DFT-PBE run on MgZn4O5 (Cm) finished: min. Zn–1NN distance = 2.000 Å, longest Zn–X distance (X = first-shell neighbor) = 2.011 Å
PBE+D3(BJ) run on CdZnP2S6 (C2) finished: min. Zn–1NN distance = 2.552 Å, longest Zn–X distance (X = first-shell neighbor) = 2.562 Å
DFT-r2SCAN run on MgZnS2 (Cm) finished: min. Zn–1NN distance = 2.328 Å, longest Zn–X distance (X = first-shell neighbor) = 2.354 Å
DFT-PBEsol run on ordered Mg₀.₅Zn₀.₅O (Pm) finished: min. Zn–1NN distance = 1.968 Å, longest Zn–X distance (X = first-shell neighbor) = 2.002 Å